Simulation summary

Formula; Symmetry; System; Functional; Remark; Result
bare C54-phase TiSi2(001); -; "N atom (bonded to 2 C and Zr, and to Ti of the surface; one of 3 alike) of intact adsorbed Zr(NMe2)4, adsorbed at an areal density of 0.64/nm²"; r2SCAN on r2SCAN+rVV10 geometries; "the thin slab distorts; the surface is metastable, as it has a lower form; a bond of the surface opens"; "Q_Bader of N (ground state) -1.30 e; Bader charge on core-ionised N, counting the hole's positive charge -1.23 e; Bader electrons gained by the adsorbate upon core-hole creation (overestimates the charge transfer) 0.55; range of initial-state N 1s core-level shifts among like atoms (max − min) 0.07 eV"
amorphous In-Ga-Zn oxide (In:Ga:Zn = 2:3:1); -; "H atom (neighbours Zn at 1.72 Å (which has 4 O), In at 1.93 Å (3 O); nearest O at 2.43 and 2.47 Å) at an O vacancy holding one H (charge 0; as H on metal; the missing O was bonded to 2 In, 1 Ga and 1 Zn; nearest metals In at 2.0 Å, Zn at 2.2 Å, Ga at 2.4 Å, In at 2.9 Å and Ga at 3.5 Å)"; LAK on r2SCAN geometries; "a learned potential made the glass; it may ionize in a larger cell; this form is never the stable one in HSE06"; Ns↑ − Ns↓ in the atom's PAW sphere 0.027 electrons
CuCl(110); -; reaction CuBr* → Cu vacancy + CuBr(g) at a top Cu atom (originally bonded to 3 Cl), 1.60 nm² cell; r2SCAN+rVV10; "not checked against measurements; the whole slab distorted, so it may not be the real surface"; E_des(etch product) 3.06 eV
amorphous indium-zinc oxide (1:2 In:Zn); -; Zn atom (bonded to 4 O at 1.94 to 2.17 Å), quenched sample no. 3, free of defects; HSE06 on r2SCAN geometries; "such values missed their lab check; a learned potential made the glass"; C_Q(⁶⁷Zn) 22.8 MHz
Pca2₁ ZrO2:N (3.12% anion-site substitution, 1.56% of O sites vacant for charge compensation); -; in-plane lattice fixed to that of the (111)-oriented polar phase under +2% biaxial strain, own lowest-energy orientation, Zr32O61N2 supercell; r2SCAN+rVV10; -; "average Bader charge per Zr atom 2.67 e; average Bader charge per O atom -1.35 e; average Bader charge per N atom -1.69 e"
Co(0001) surface, no adsorbates or surface termination groups; -; reaction Ni(CO)4 → Ni(CO)3* + CO* (dissociative adsorption), 0.84 nm² supercell; rev-vdW-DF2//r2SCAN+rVV10; not checked against measurements; "adsorption energy before reaction (negative if bound) -2.89 eV; reaction energy relative to the separated reactants -3.16 eV"
reaction SiH2Cl2* → SiH2Cl* + Cl* on Si-terminated TaSi2(10-12) precovered with 9.2 Cl per nm²; -; supercell area of 1.53 nm²; optB88-vdW//rev-vdW-DF2; "the same calculation in rev-vdW-DF2 missed its lab check on clean surfaces' barriers; the layer has a lower arrangement that the search missed; the surface itself rearranges; counts from the reactant's rearranged layer; the top may be too high, as its layer is in a higher form than the reactant's; may include a further rebuilding of the surface; the layer is metastable; only an estimate, as no saddle converged; it binds differently on the clean surface"; coverage-induced shift of the transition-state energy from its clean-surface value, both relative to the gas phase 3.07 eV
single Fe adatom on bare CoSi2(111), ending in a Si-Co-Si trilayer; -; -; RPBE; the same calculation in r2SCAN+rVV10 missed its lab check on metal adatoms; adatom binding energy relative to the free atom (negative = bound) -4.829 eV
bare Pt(111); -; intact adsorbed acetylacetone (enol), coverage 0.94 per nm²; r2SCAN on r2SCAN+rVV10 geometries; -; work function of the adsorbate-covered surface 4.70 eV
Ta(NH3)Cp adsorbed on N-terminated ε-TaN(10-11); -; -; rev-vdW-DF2; this method missed its lab check; formation energy referenced to solid Ta and gas-phase CH4, NH3 and H2 2.83 eV
4H-SiC; P63mc; As on Si's site next to Cl on C's site, on the hexagonal site of C and the hexagonal site of Si, net spin 0 μB at charge 0 and 1 μB at charge -1; DD-r2SCAN + one-dimensional multiphonon theory with HSE06 coupling; "a lower electronic state was found; depends on the cell's size; the carrier changes its orbital on the way; from an extrapolated curve; such values missed their lab check badly, and real capture can be far faster"; electron capture cross section by direct multiphonon emission at 300 K for the defect in charge state 0 1.4e-15 cm²
rhombohedral Bi (elemental bismuth); No. 166; brittle cleavage parallel to the (10-11) crystallographic plane, A7 crystal structure, cut where the interlayer distance is 2.01 Å; r²SCAN; -; "normal traction Tn at rigid opening δ = 0.15 Å 2.69 GPa; normal traction Tn at rigid opening δ = 0.3 Å 4.64 GPa; normal traction Tn at rigid opening δ = 0.45 Å 5.89 GPa; normal traction Tn at rigid opening δ = 0.6 Å 6.58 GPa; normal traction Tn at rigid opening δ = 0.8 Å 6.81 GPa; normal traction Tn at rigid opening δ = 1.05 Å 6.36 GPa"
borosilicate glass with an atomic ratio B:Si = 4:15 (modeled as Si30B8O72); -; one N2 molecule; transition-state theory on rev-vdW-DF2 on r2SCAN+rVV10 geometries; "not checked against measurements; the glass is a bond-switching model; may hold only below about 10^5 Pa; uncertain by an order of magnitude or more; a real film may be far more permeable"; log10 permeability in mol/(m s Pa) at 25 °C (dilute-gas limit, median of 5 cells) -30.1
hexagonal La2O3; P-3m1; Cr on La's site, net spin 2 μB at charge +1 and 3 μB at charge 0; HSE06 + one-dimensional multiphonon theory; "the host also self-traps holes; from an extrapolated curve; such values missed their lab check badly, and real capture can be far faster"; "direct multiphonon hole capture cross-section at 300 K, charge state 0 4.4e-19 cm²; direct multiphonon hole capture cross-section at 150 K, charge state 0 7.8e-20 cm²; direct multiphonon hole capture cross-section at 450 K, charge state 0 1.9e-18 cm²; direct multiphonon rate coefficient for hole capture at T = 300 K into the defect with initial charge q = 0 3.4e-12 cm³/s; activation energy of the hole capture cross section near 300 K for charge state 0 0.09 eV"
cubic NiSi2 (nickel disilicide); No. 225; interstitial H atom, another low-energy configuration, H with 1 neighboring Ni, 1.57 Å from the closest Ni site of the perfect crystal; r²SCAN; -; "lowest of the three local vibrational mode energies of H (host atoms fixed) 40 meV; H vibrational energy ħω (middle of three modes, frozen host lattice) 40 meV; highest of the three localised-mode energies of hydrogen (frozen host) 232 meV"
germanium (100) surface (2×1) whose dimers each carry one hydrogen atom and one OH group, with all the groups on the same side of the row; -; "Ru atom (in HO4Ru; bonded to 4 O) of reacted RuO4 (turned into HO4Ru (with H from the slab, on Ge)), adsorbed at an areal density of 0.78/nm²"; r2SCAN ΔSCF on r2SCAN+rVV10 geometries; "not checked against measurements; other products may be lower; less sure, as electrons probably drifted into a level that the hole pulls down; less sure for a transition metal in a compound"; "Ru 3d5/2 BE shift from Ru with 4 bonded O neighbors in RuO4 vapor -8.42 eV; Ru 3d5/2 core-level shift minus its initial-state part, relative to Ru bonded to 4 O in gas-phase RuO4 -2.37 eV"
aqueous oxidation of the Si-Ge bond of Si(OH)2-Ge on an edge of a ten-atom cage cut from silicon and capped with H, as on a (100) face, with Si elsewhere (a cluster model of SiGe) by H2O2; -; 1 M etchant, +3 explicit H2O, multi-step oxidation; PBE0-D3(BJ)/SMD//B3LYP-D4; "this method missed its lab check; the change with temperature is unreliable; ωB97M-V's barriers for Ge and SiGe are far above those from measured etch rates"; log10 of the pseudo-first-order Eyring rate constant per bond in s⁻¹ at 80 °C and 1 mol/L etchant 1.0
zinc blende aluminium antimonide; -; Pt-for-Al substitution, chemical potentials referenced to the elemental phases; HSE; "a hybrid suits this metal reservoir poorly; not checked against measurements"; "E_form (EF at midgap) 1.39 eV; favoured charge state with the Fermi energy at the middle of the band gap -1 e; defect formation energy at the valence band maximum (q = +1) 1.33 eV; defect formation energy at the valence band maximum (q = 0) 1.60 eV; defect formation energy at the valence band maximum (q = -1) 2.27 eV; defect formation energy at the valence band maximum (q = -2) 3.49 eV"
the reaction Ir(cyclo[C(CHCH3)CHCHCHCH])* → Ir* + cyclo[C(CHCH3)CHCHCHCH]* on Ir(211); -; -; harmonic transition-state theory on optB88-vdW//rev-vdW-DF2; "the same calculation in rev-vdW-DF2 missed its lab check on barriers; an adsorbate's ring lies on the surface, and has nearly left its metal; the saddle has no imaginary mode on a rigid slab"; "log10 of the forward rate coefficient in s⁻¹ at 200 °C 3.0; log10 of the forward rate coefficient in s⁻¹ at 300 °C 4.7; log10 of the forward rate coefficient in s⁻¹ at 400 °C 5.9"
zircon-type hafnium(IV) silicate; -; H–La defect pair (H_i–La_Hf), ground-state configuration in each charge state; HSE; not checked against measurements; "defect relaxation volume in charge state +1 at EF = E_VBM 18.9 Å^3; V_rel (q = +1, EF = CBM) 22.9 Å^3"
Mo(110) (clean surface); -; ordered monolayer of the phosphonic acid C6H2F5O3P (R-PO(OH)2 → RPO3H* + ½ H2, R = pentafluorophenyl); BEEF-vdW on rev-vdW-DF2 geometries; "not checked against measurements; a small difference, which magnifies errors"; "incremental reaction energy per added molecule (2.86 → 3.58 nm⁻², negative if exothermic) -3.2 eV; incremental reaction energy per added molecule (3.58 → 4.09 nm⁻², negative if exothermic) -3.3 eV"
amorphous In-Ga-Zn oxide (In:Ga:Zn = 1:3:2); -; "O atom (bonded to 2 Ga and 1 Zn; 3.13 Å from the defect) at an O vacancy (charge 0; the missing O was bonded to 2 Ga and 1 Zn; nearest metals Ga at 1.7 Å, Ga at 1.7 Å, Zn at 2.8 Å, Ga at 3.2 Å and Ga at 3.3 Å)"; r²SCAN; "not checked against measurements; a learned potential made the glass; with the core hole its sign may differ"; "initial-state chemical shift of the O 1s binding energy from its mean in the defect-free film 0.01 eV; initial-state oxygen 1s core-electron binding energy minus that of the same atom without the defect -0.05 eV"
otherwise hydrogen-terminated Si(110) surface; -; reaction Cl* + H* → HCl(g) (recombinative desorption) at two top atoms that face each other across a trough (Si-Cl and Si-H), 1.25 nm² supercell; transition-state theory on r2SCAN+rVV10; "this method missed its lab check on barriers; the products lie above the transition state"; "decadic logarithm of the kinetic constant for passing over the barrier, k in s⁻¹, at 400 °C -7.5; decadic logarithm of the kinetic constant for passing over the barrier, k in s⁻¹, at 600 °C -2.5; decadic logarithm of the kinetic constant for passing over the barrier, k in s⁻¹, at 800 °C 0.6; decadic logarithm of the kinetic constant for passing over the barrier, k in s⁻¹, at 1000 °C 2.8"
adsorbate-free Ta (110) facet; -; "W atom (in ClW; bonded to Cl, and to 4 Ta of the surface) of reacted WCl5 (split into ClW (on Ta) and 4 × Cl (on Ta)), adsorbed at an areal density of 0.81/nm²"; r2SCAN ΔSCF on r2SCAN+rVV10 geometries; "its lab check passed, but had no case like this; its calibration, in a metal, may not carry over; other products may be lower; less sure for a transition metal in a compound"; EB(W 4f7/2) (EF = 0, calibrated to one experimental line) 30.46 eV